DFT results

Compound; Symmetry; Case; Method; Remark; Result
LaAg3Al2; Cmcm; -; DFT-r2SCAN; -; "field gradient Vzz (La) 3.73 ×10²¹ V/m²; field gradient's asymmetry (La) 0.57; quadrupole coupling size (La) 18.6 MHz; highest NQR line (La) 3.85 MHz; field gradient Vzz (Al) 0.74 ×10²¹ V/m²; field gradient's asymmetry (Al) 0.81"
orthorhombic AuCuLa2; #38; -; DFT-r2SCAN; metallic, and in good metals electrons carry most of the heat; "electronic thermal conductivity by Wiedemann Franz at 300 K 20 W/(m K); bulk over shear modulus 4.57; longitudinal sound speed 3.05 km/s; transverse sound speed 1.25 km/s; mean sound speed 1.42 km/s; Debye temperature 142 K; minimum lattice thermal conductivity 0.35 W/(m K)"
orthorhombic W2V3O12; #60; -; DFT-HSE06; -; "sizes of the largest moments within atomic spheres (V) 0.69 μB; sizes of the largest moments within atomic spheres (W) 0.20 μB"
rhombohedral Cu4SbP10; #160; -; DFT-r2SCAN; -; mean interband ε2 from 800 to 2500 nm 9.9
TiMnAl6; P4/mmm; -; DFT-r2SCAN; -; largest spin moment within a sphere 2.67 μB
monoclinic SnHfGe2O7; #5; -; DFT-r2SCAN; -; mean electron mass 1.70 m_e
orthorhombic PtTa3N; #63; -; DFT-r2SCAN; -; "unscreened plasma energy of free electrons 3.45 eV; least unscreened plasma energy over polarisations 2.98 eV; lowest plasmon 20.94 eV; sunlight absorbed by an opaque piece 41 %; daylight through a 10 nm film 18 %; width of hyperbolic range 0.00 eV"
triclinic C18H18GeSn; #2; Sn-119 Mossbauer data; r2SCAN+rVV10; -; "isomer shift against CaSnO3 or SnO2 (Sn) 1.34 mm/s; quadrupole splitting (Sn) -0.37 mm/s; field gradient Vzz (Sn) 4.48 ×10²¹ V/m²; field gradient's asymmetry (Sn) 0.08"